{"formula": "Mn2Co3Si", "sg": "P-3m1", "xc": "r²SCAN", "enthalpy of formation [eV/atom]": -0.37}
{"formula": "Ag2BeSiTe4", "sg": "I-42m", "xc": "G₀W₀@r2SCAN (with r2SCAN's spin-orbit coupling added)", "theoretical smallest direct gap from G0W0 with spin-orbit coupling [eV]": 0.90, "theoretical offset of the smallest direct gap above the band gap in G0W0 with SOC [eV]": 0.06}